Calculated properties

| formula | symmetry | method | E_form [eV/atom] | experiment |
|---|---|---|---|---|
| LiLuMo₂O₈ | I4̄, no. 82 | r²SCAN | -2.6 | - |
| Hg₂ZnCl₄ | Pnma, no. 62 | r²SCAN+rVV10 | -1.0 | - |
| ZnSnO₂ | Pca2₁, no. 29 | r²SCAN+rVV10 | -1.5 | - |
| BeNiO₂ | Fdd2, no. 43 | r²SCAN+U | -2.0 | - |
| ZnPt₂O₅ | Pnma, no. 62 | HSE | -0.7 | - |
| TiAlB₄ | P6/mmm, no. 191 | r²SCAN | -0.6 | - |
| RbPbAt₃ | R3c, no. 161 | r²SCAN+rVV10 | -0.9 | - |
| Y₃Rh | Pnma, no. 62 | r²SCAN | -0.5 | - |
| In₂O | Pa3̄, no. 205 | r²SCAN | -0.3 | - |
| Mo₆OsPt | Pm3̄, no. 200 | r²SCAN | 0.0 | - |
| La₂CuThO₆ | P4/mmm, no. 123 | r²SCAN | -3.3 | - |
| LiLaZn₁₂ | Fm3̄c, no. 226 | r²SCAN | -0.3 | - |
| CaNiCo₂O₆ | Pnma, no. 62 | r²SCAN+rVV10 | -1.7 | - |
| Pd₃TeSe₃ | R3m, no. 160 | rev-vdW-DF2 | -0.3 | - |
| α-SeO₂ | - | r²SCAN+rVV10 | -0.8 | formation enthalpy -225.35 kJ/mol (298 K) |
| Ga₃AsS₃ | R3m, no. 160 | r²SCAN+rVV10 | -0.7 | - |
| TiSn₄S₆ | Cc, no. 9 | r²SCAN+rVV10 | -0.7 | - |
| Ir₄Ga₅P | Pna2₁, no. 33 | GGA-PBEsol | -0.5 | - |
| CsMgAlP2 | Cccm | HSE | -0.8 | - |
| PaTa₂B₃O₁₂ | I4₁/amd, no. 141 | r²SCAN | -3.0 | - |
| Ta₆Zn₇ | R3̄m, no. 166 | r²SCAN | -0.2 | - |
| Sc₃InO₆ | Pcca, no. 54 | r²SCAN | -3.3 | - |
| Si₃As₄ | C2/m, no. 12 | r²SCAN | -0.1 | - |
| LaZnSbO | P4/nmm | r²SCAN+rVV10 | -2.0 | - |